Task: estimate the PET-OMAD-S (machine-learned potential) result for SrCaRhGa [R3m].
Answer: mean atomic volume 29.9 Å³/atom

Q: What does r2SCAN+D4 give for a neutral Cl vacancy (site 1 of 2) in KCaCl3 [Cmcm] (30-atom cell)?
A: The net spin magnetisation per cell is 1 Bohr magnetons and the maximum local spin moment is 0.060 Bohr magnetons.